Calculated properties

Crystal; Space group; Case; observed; Functional; Result
L12 TiPt3; -; in the HfPt3 lattice; -; PBEsol; "DOS within ~0.2 eV of EF 0.442 states/eV per atom; average band velocity magnitude at EF 2.443 10⁵ m/s"
Sr2Ca2Mg2AsP3; Cm; -; -; r²SCAN; CBM effective mass 0.36 mₑ
In3AlP3Sb; Pmm2, No. 25; +3% (100) biaxial strain; -; revTPSS; atomic volume 27.7 Å3/atom
VAgAl2; P4/mmm; -; -; PBEsol; "ab-plane ρ × λ 15.75 10⁻¹⁶ Ω m²; ρ0 × λ (∥ c) 20.76 10⁻¹⁶ Ω m²; Poisson's ratio (Voigt–Reuss–Hill average) 0.307; speed of sound (longitudinal, polycrystalline) 5.907 km s⁻¹; aggregate shear-wave velocity VS 3.116 km s⁻¹; θD from elastic constants 421.2 K"
SeOCl2; P21/m, No. 11; -; -; HSE06+D3; calculated minimum direct band gap 4.723 eV
zinc-blende ZnO; -; -; band gap = 3.27 eV (zinc blende); HSE06; calculated minimum direct band gap 2.378 eV
GaAlB2N4; R3m, No. 160; +0.5% (0001) biaxial strain; -; PET-OMAD-S (machine-learned potential); atomic volume 8.4 Å3/atom
V4Pt; R-3m, No. 166; -; -; HSE06; calculated E_gap 0.00 eV